DFT results

MoO2Cl2 adsorbed on a full inhibitor layer of butanethiol (bound by BuSH + F* → C4H9S* + HF; 4.2 per nm²) on amorphous HfO2 with 6.7 F per nm² (1.19 nm² cell, gas at 10 Pa) was studied in transition-state theory on optB88-vdW//r2SCAN+rVV10 (remark: not checked against measurements; one patch of a glass that a learned potential made; the slab has a lower form; with estimated vibrations), where its log10(equilibrium coverage) of the molecularly adsorbed species at 400 °C, as a fraction of sites and with reactions neglected equals -7.1.